Calculations on H on C's site in 4H-SiC (P63mc) (4H polytype, quasi-cubic (k) C site, charge +1, H relaxed off the site, no free-carrier scattering, 1e20 defects/cm³) with HSE06 (partly with r²SCAN force constants) + T-matrix and Boltzmann transport (remark: the same calculation in r2SCAN missed its lab check on dopants that give free carriers; from a small supercell, whose images affect the defect strongly; rough, as an atom is too loosely held to be harmonic) yield a mean inverse phonon lifetime at 2 THz from the defect mass difference alone of 0.010 ns⁻¹, a mean inverse phonon lifetime at 3 THz from the defect mass difference alone of 0.052 ns⁻¹, a mean inverse phonon lifetime at 4 THz from the defect mass difference alone of 0.16 ns⁻¹, a mean inverse phonon lifetime at 6 THz from the defect mass difference alone of 0.80 ns⁻¹, a mean inverse phonon lifetime at 8 THz from the defect mass difference alone of 2.7 ns⁻¹ and a mean inverse phonon lifetime at 12 THz from the defect mass difference alone of 6.2 ns⁻¹.